DFT results

Mo (Im-3m), randomly distributed substitutional Mn on Mo sites, 3.0 for every 100 sites of the host lattice, starting from ferromagnetic order
functional: PBEsol
typical spacing from one manganese atom to the closest other manganese atom: 5.29 Å
typical shortest Mn–Mo distance for each Mn atom: 2.68 Å
typical spacing from one molybdenum atom to the closest other molybdenum atom: 2.69 Å